Calculated properties

With optB88-vdW, we obtain for Sb incorporated on the Sn sublattice (site 1 of 4) in orthorhombic Ba-Ga-Sn compound Ba2Ga3Sn5 (C222, #21) (1 in 15) a DOS within ~0.4 eV of EF of 0.422 states/eV per atom.

Calculations on tetragonal Mg-Pt-Au compound Mg3PtAu2 (P4/mmm, #123) with LDA yield a DOS within ~0.2 eV of EF of 0.320 states/eV per atom.

With HSE06, we obtain for the (100) surface of Zr2AuAg (I4/mmm) (6.3 Å film) an E_vac − EF of 3.79 eV.

With N12, we obtain for Ag incorporated on the Cr sublattice in A15 Cr3Ge (1 in 24) (remark: doubtful: it includes the strain energy of another functional's geometry) a substitutional energy of 3.03 eV.

Calculations on Zr incorporated on the Sc sublattice (next to 1 As, 3 P and 2 S) in triclinic As2P3SSc6 (P-1, #2) (1 in 18) with PET-OMat-S (machine-learned potential) yield a substitutional energy of 0.49 eV.

With HISS, we obtain for Cu incorporated on the Au sublattice in hexagonal AsAuC2Ti4 (P-6m2, #187) (1 in 4) a DOS within ~0.4 eV of EF of 0.465 states/eV per atom.

With PET-OMat-S (machine-learned potential), we obtain for a neutral vacant S site (site 4 of 4) in monoclinic CsP2S7V (C2, #5) (33-atom cell, from the pure elements) an energy of formation of 0.97 eV.

Calculations on a (11-20) slab of rhombohedral SbSc2Te (R3m, #160) (6.0 Å film) with r2SCAN yield a surface energy γ of 0.83 J/m^2.